DFT results

According to HSE06 hybrid DFT, SrAuBi (110) [No. 216] (7.5 Å slab) (remark: doubtful: it includes the strain energy of another functional's geometry) has a γ_surf of 0.50 J m-2.
According to HSE06 hybrid DFT, Ta5Mo (010) [No. 65] (6.9 Å slab) has a work function φ of 4.95 eV.